First-principles data

crystal, case, method, remark, "top of the proposed energy profile, with the gas-phase reactant as the zero of energy [eV]"
RhCl(PF3)2* → Rh(PF3)2* + Cl* on Rh(211) precovered with 11.2 H/nm², slab area 1.78 × 10⁻¹⁴ cm² per cell, RPBE//rev-vdW-DF2, "no saddle, as the path falls straight to the products; a reactant or product has no intact minimum", -1.41
the reaction SiH2I2* → SiH2I* + I* on Ni/Si-terminated NiSi(111) precovered with 1.9 acac per nm², "1.54 nm² cell, acac: acetylacetonate", rev-vdW-DF2, this method missed its lab check on clean surfaces' barriers; any barrier to entering the layer is left out; no saddle was found on the path, -0.51